Calculated properties

r²SCAN run on HfV [Pm-3m], spins parallel finished: N(E) within ~0.4 eV of EF = 0.693 states/eV per atom, electron spin polarization in an energy window around EF = -48.99 %, largest local spin magnetic moment μ_spin = 2.168 Bohr magnetons
optPBE-vdW run on Co10NbW [P312], at 4.5 GPa finished: N(E) within ~0.4 eV of EF = 1.364 states/eV per atom, electron spin polarization in an energy window around EF = -30.23 %, largest local spin magnetic moment μ_spin = 1.072 Bohr magnetons